Calculated properties

| Crystal | Symmetry | Case | Theory | Remark | Result | measured |
|---|---|---|---|---|---|---|
| NiSn$_{3}$P$_{4}$ | I$\bar{4}$2m | external pressure of 4 GPa | PBE | - | unit-cell parameter a 5.626 Å; lattice parameter c 11.29 Å; calculated density 5.005 g cm⁻³; mean nearest-neighbour distance 2.304 Å; mean Sn-site bond distance (CN = 4) 2.546 Å | - |
| L11 CoPt | - | moments aligned ferromagnetically | PBEsol | - | unit-cell parameter a 2.665 Å; lattice parameter c 12.73 Å; calculated density 16.16 g cm⁻³; mean nearest-neighbour distance 2.621 Å | CoPt (P4/mmm): density = 15.5 g/cm³ |
| NaAgHgO2 | I4mm | at 7.5 GPa | PBEsol | - | unit-cell parameter a 3.260 Å; lattice parameter c 13.12 Å; calculated density 8.662 g cm⁻³; mean nearest-neighbour distance 2.116 Å; volume change -8.770 % | - |
| KRbAu$_{2}$O$_{4}$ | Amm2 | ε$_{biax}$ = -2% in the (001) plane | PBEsol | doubtful | unit-cell parameter a 5.948 Å; unit-cell edge length b 4.419 Å; mean nearest-neighbour distance 2.195 Å | - |
| HfZrNi$_{2}$Sn$_{2}$ | R3m | uniaxially strained by +2% along [0001] | LDA | - | unit-cell parameter a 4.213 Å; lattice parameter c 21.17 Å; calculated density 9.561 g cm⁻³; mean nearest-neighbour distance 2.590 Å; minimum distance from Ni to its nearest neighbors 2.586 Å; longest Ni–X distance (X = first-shell neighbor) 2.653 Å | - |
| PbGeBi$_{2}$ | R3m | - | LDA | - | unit-cell parameter a 4.082 Å; lattice parameter c 23.78 Å; calculated density 10.13 g cm⁻³; mean nearest-neighbour distance 3.003 Å | - |
| Pt3AgCuIn | P-6m2 | at 2.5 GPa | PBEsol | - | unit-cell parameter a 4.436 Å; lattice parameter c 5.439 Å; calculated density 15.62 g cm⁻³; mean nearest-neighbour distance 2.594 Å; average distance from the Pt site to the atoms in its nearest-neighbour shell 2.848 Å | - |
| NaLiFe$_{2}$F$_{6}$ | Amm2 | moments aligned ferromagnetically | PBEsol | - | unit-cell parameter a 7.400 Å; unit-cell edge length b 2.833 Å; lattice parameter c 10.18 Å; calculated density 3.979 g cm⁻³; mean nearest-neighbour distance 2.072 Å | - |
| Ge2BiSbTe5 | P1 | - | PBEsol | - | unit-cell parameter a 6.047 Å; unit-cell edge length b 7.384 Å; lattice parameter c 7.416 Å; calculated density 6.697 g cm⁻³; mean nearest-neighbour distance 2.856 Å | - |
| ZnSiO$_{3}$ | Ibam | uniaxially strained by +1% along [010] | PBEsol | - | unit-cell parameter a 9.312 Å; unit-cell edge length b 11.03 Å; lattice parameter c 5.487 Å; calculated density 3.335 g cm⁻³; mean nearest-neighbour distance 1.692 Å; minimum distance from O to its nearest neighbors 1.629 Å | unstrained ZnSiO3 (ilmenite, R-3): density = 5.253 g/cm³ (X-ray density, powder X-ray diffraction) |
| SiO$_{2}$ | P6$_{3}$22 | - | PBE | - | unit-cell parameter a 5.113 Å; lattice parameter c 8.629 Å; calculated density 2.043 g cm⁻³; mean nearest-neighbour distance 1.620 Å | a = 5.01 Å (β-tridymite (intermediate)); SiO2 (amorphous, fused quartz fiber): density = 2.2 g/cm³ |
| rhombohedral Al2 Ga1 In1 O6 | R3, #146 | under an applied pressure of 2 GPa | PBE | - | unit-cell parameter a 5.066 Å; lattice parameter c 13.52 Å; calculated density 5.547 g cm⁻³; mean nearest-neighbour distance 1.933 Å; minimum distance from Ga to its nearest neighbors 1.934 Å; longest Ga–X distance (X = first-shell neighbor) 2.118 Å | - |
| K2Si2O5 | I41/a | - | PBEsol | - | unit-cell parameter a 12.38 Å; lattice parameter c 7.691 Å; calculated density 2.417 g cm⁻³; mean nearest-neighbour distance 1.825 Å; minimum distance from K to its nearest neighbors 2.574 Å; longest K–X distance (X = first-shell neighbor) 2.611 Å | K2Si2O5 (amorphous): density = 2.468 g/cm³ |
| RbInZr$_{2}$O$_{6}$ | I$\bar{4}$2m | external pressure of 2 GPa | PBE | - | unit-cell parameter a 5.714 Å; lattice parameter c 8.304 Å; calculated density 5.864 g cm⁻³; mean nearest-neighbour distance 2.192 Å; minimum distance from Rb to its nearest neighbors 2.837 Å; longest Rb–X distance (X = first-shell neighbor) 3.123 Å | - |
| HfSnO$_{4}$ | Pmmn | external pressure of 8 GPa | PBEsol | - | unit-cell parameter a 3.504 Å; unit-cell edge length b 3.545 Å; lattice parameter c 10.34 Å; calculated density 9.343 g cm⁻³; mean nearest-neighbour distance 2.032 Å | - |
| NiTi$_{2}$S$_{2}$Se$_{2}$ | Cm | uniaxially strained by -1% along [100] | PBEsol | - | unit-cell parameter a 12.69 Å; unit-cell edge length b 3.427 Å; lattice parameter c 5.910 Å; calculated density 5.462 g cm⁻³; mean nearest-neighbour distance 2.384 Å; minimum distance from S to its nearest neighbors 2.281 Å | - |
| trigonal Te | - | uniaxially strained by +0.8% along [11$\bar{2}$0] | PBEsol | - | unit-cell parameter a 4.299 Å; lattice parameter c 5.937 Å; calculated density 6.657 g cm⁻³; mean nearest-neighbour distance 2.902 Å; minimum distance from Te to its nearest neighbors 2.902 Å; longest Te–X distance (X = first-shell neighbor) 2.904 Å | unstrained Te (A8, P3121): a = 4.456, c = 5.927 Å (298 K), density = 6.23 g/cm³ (X-ray) |
| WCrP2Cl2 | P-6m2 | at 1 GPa | rev-vdW-DF2 | - | unit-cell parameter a 2.953 Å; lattice parameter c 12.72 Å; calculated density 6.374 g cm⁻³; mean nearest-neighbour distance 2.438 Å; minimum distance from Cl to its nearest neighbors 2.523 Å; longest Cl–X distance (X = first-shell neighbor) 2.523 Å | - |
| TaW$_{2}$MoP$_{4}$ | Cm | ε$_{biax}$ = +1.6% in the (001) plane | PBEsol | - | unit-cell parameter a 14.27 Å; unit-cell edge length b 3.272 Å; lattice parameter c 5.558 Å; calculated density 10.76 g cm⁻³; mean nearest-neighbour distance 2.453 Å; minimum distance from W to its nearest neighbors 2.431 Å | - |
| InAlAsSb | R3m | ε$_{biax}$ = -2.4% in the (0001) plane | PBE | - | unit-cell parameter a 4.291 Å; lattice parameter c 21.69 Å; calculated density 4.876 g cm⁻³; mean nearest-neighbour distance 2.564 Å; minimum distance from Al to its nearest neighbors 2.475 Å; longest Al–X distance (X = first-shell neighbor) 2.654 Å | - |
| 1T-HfS2 | P-3m1 | - | PBE+D3(BJ) | - | unit-cell parameter a 3.605 Å; lattice parameter c 5.746 Å; calculated density 6.229 g cm⁻³; mean nearest-neighbour distance 2.541 Å; minimum distance from Hf to its nearest neighbors 2.541 Å; longest Hf–X distance (X = first-shell neighbor) 2.541 Å | a = 3.64 Å (hexagonal), density = 6.03 g/cm³ (hexagonal, theoretical density) |
| CoZr$_{3}$Ni$_{2}$Si$_{3}$ | P3m1 | ε$_{biax}$ = -1% in the (0001) plane | PBE | - | unit-cell parameter a 3.924 Å; lattice parameter c 11.23 Å; calculated density 5.922 g cm⁻³; mean nearest-neighbour distance 2.461 Å; minimum distance from Si to its nearest neighbors 2.397 Å; longest Si–X distance (X = first-shell neighbor) 2.903 Å | - |
| Pb$_{3}$ZrTi$_{2}$O$_{9}$ | P4mm | uniaxially strained by +1% along [110] | PBE | - | unit-cell parameter a 3.944 Å; lattice parameter c 13.82 Å; calculated density 7.359 g cm⁻³; mean nearest-neighbour distance 2.038 Å; minimum distance from O to its nearest neighbors 1.743 Å; longest O–X distance (X = first-shell neighbor) 2.077 Å | - |
| SnSi3O8 | C2 | -3.6% biaxial strain in the (001) plane | PBEsol | - | unit-cell parameter a 6.959 Å; unit-cell edge length b 6.922 Å; lattice parameter c 7.252 Å; calculated density 3.146 g cm⁻³; mean nearest-neighbour distance 1.653 Å; minimum distance from Sn to its nearest neighbors 1.942 Å | - |